formula & system & functional & result \\
\hline
gas-phase reaction Ti(N(CH3)2)4 + Si(NH2)4 → Ti(N(CH3)2)3(NH2) + Si(NH2)3(N(CH3)2) & second reactant: a molecular model of an amino group; surface modeled: silicon nitride & ωB97X-D3(BJ) & Δ$_{r}$S(298 K, 1 bar) 28.8 J/(mol K); zero-point energy correction to the reaction enthalpy -1.5 kJ mol⁻¹ \\
gas-phase reaction Pt(CH$_{2}$CHCH$_{2}$)$_{2}$ + CH$_{3}$CH$_{2}$OH → Pt(CH$_{2}$CHCH$_{2}$)(CH$_{3}$CH$_{2}$O) + CH$_{3}$CHCH$_{2}$ & - & ωB97X-D3(BJ) & Δ$_{r}$S(298 K, 1 bar) 25.6 J/(mol K); zero-point energy correction to the reaction enthalpy -1.7 kJ mol⁻¹ \\
gas-phase protolysis Cu(iPr-amd) + (CH3)3CNH2 → Cu((CH3)3CNH) + HiPr-amd & HiPr-amd: N,N'-diisopropylacetamidine, iPr-amd: N,N'-diisopropylacetamidinate & ωB97X-D3(BJ) & Δ$_{r}$S(298 K, 1 bar) 18.2 J/(mol K); zero-point energy correction to the reaction enthalpy 0.2 kJ mol⁻¹ \\
the gas-phase addition OsO4 + CH3OH → OsO3(CH3O)(OH) & - & ωB97X-D3(BJ) & Δ$_{r}$S(298 K, 1 bar) -154.7 J/(mol K); zero-point energy correction to the reaction enthalpy 7.1 kJ mol⁻¹ \\
gas-phase protolysis TaH3Cp2 + CH3SH → TaH2(CH3S)Cp2 + H2 & - & ωB97X-D3(BJ) & Δ$_{r}$S(298 K, 1 bar) -51.1 J/(mol K); zero-point energy correction to the reaction enthalpy -8.3 kJ mol⁻¹ \\
gas-phase reaction MoOCl4 + Si(CH3)(OSiH3)3 → MoO(CH3)Cl3 + SiCl(OSiH3)3 & second reactant: a molecular model of a methyl; surface modeled: a low-k organosilicate & ωB97X-D3(BJ) & Δ$_{r}$S(298 K, 1 bar) 25.9 J/(mol K) \\
gas-phase reaction (MeCp)Rh(1,3-chd) + N$_{2}$H$_{4}$ → Rh(NH$_{2}$NH)(1,3-chd) + MeCpH & MeCpH: 1-methylcyclopentadiene, chd: 1,3-cyclohexadiene & ωB97X-D3(BJ) & Δ$_{r}$S(298 K, 1 bar) 22.1 J/(mol K); zero-point energy correction to the reaction enthalpy -3.1 kJ mol⁻¹ \\
gas-phase reaction RuOF$_{4}$ + CH$_{3}$OH → RuO(CH$_{3}$O)F$_{3}$ + HF & - & ωB97X-D3(BJ) & Δ$_{r}$S(298 K, 1 bar) -13.7 J/(mol K); zero-point energy correction to the reaction enthalpy -4.8 kJ mol⁻¹ \\